{"formula": "(010)-oriented Ba2CN2Br2 surface", "sg": "C2/m, No. 12", "case": "4.6 Å thin film", "xc": "DFT-LDA", "valence band maximum below the vacuum level [eV]": 5.20}
{"formula": "(10-10)-oriented SrAu3 surface", "sg": "R-3m, No. 166", "case": "12.1 Å thin film", "xc": "HSE", "remark": "doubtful: it includes the strain energy of another functional's geometry", "E_surf [J m-2]": 0.74}
{"formula": "Mg3GaAlN4", "sg": "Cc, No. 9", "case": "point defect In_Al, substitution level 1/4", "xc": "r2SCAN+rVV10", "substitutional energy [eV]": 3.84}
{"formula": "ordered Sc0.25In0.25Ga0.25Al0.25N", "sg": "Pm, No. 6", "xc": "rSCAN", "E_mix (ref. ScIn2AlN4 and ScGa2AlN4, both Pm) [meV per atom]": 38.79}